Simulation summary

[r2SCAN+rVV10] α-Al₂O₃(0001) hydroxylated to 15.3 bridging OH/nm², reaction OH* + H2O2 → OOH* + H2O (surface group's replacement), 1.37 nm² cell (remark: the product isn't quite the equation's): length of the newly formed Al–O bond in the product = 1.75 Å